{"compound": "RbLaCl4 (11-20) surface", "space_group": "R-3m", "system": "t_film = 7.6 Å", "method": "PBE+D3(BJ)", "IP [eV]": 6.6}
{"compound": "Ag2Se (100) surface", "space_group": "P2_12_12_1", "system": "t_film = 9.0 Å", "method": "TPSS", "IP [eV]": 5.2}
{"compound": "CdSnTe3", "space_group": "R3m", "system": "(11-20) surface, 4.4 Å film", "method": "PBE", "IP [eV]": 5.0}
{"compound": "LaSi2TaO8 (100) surface", "space_group": "I-4m2", "system": "t_film = 3.4 Å", "method": "HSE06", "IP [eV]": 7.7}